First-principles data

the gas-phase reaction MoOF4 + Si(CH3)(OSiH3)3 → Mo(OSi(OSiH3)3)(CH3)F4 (second reactant: a molecular model of a methyl; surface modeled: a low-k organosilicate) was studied in transition-state theory with Eckart tunneling on r2SCAN-D4//ωB97X-D3(BJ) (remark: not checked against measurements), where its log10 k at 100 °C (high-pressure limit, k in cm³ molecule⁻¹ s⁻¹) equals -43.2, its log10 k at 200 °C (high-pressure limit, k in cm³ molecule⁻¹ s⁻¹) equals -37.5, its log10 k at 300 °C (high-pressure limit, k in cm³ molecule⁻¹ s⁻¹) equals -33.7 and its log10 k at 400 °C (high-pressure limit, k in cm³ molecule⁻¹ s⁻¹) equals -31.1.
Within transition-state theory with Eckart tunneling on PBE0-D3(BJ)//ωB97X-D3(BJ), the gas-phase oxidative addition Cu(hfac) + Si2H6 → Cu(SiH3)2(hfac) (hfac: hexafluoroacetylacetonate) (remark: the same calculation in ωB97M-V missed its lab check on rates; in ωB97M-V at 300 °C it's limited by collisions, so only an upper bound; overstated, as the saddle lies below the reactants; may be far slower at low pressure) is found to have a log10 k at 100 °C (high-pressure limit, k in cm³ molecule⁻¹ s⁻¹) of -9.5, a log10 k at 200 °C (high-pressure limit, k in cm³ molecule⁻¹ s⁻¹) of -9.5, a log10 k at 300 °C (high-pressure limit, k in cm³ molecule⁻¹ s⁻¹) of -9.4 and a log10 k at 400 °C (high-pressure limit, k in cm³ molecule⁻¹ s⁻¹) of -9.4.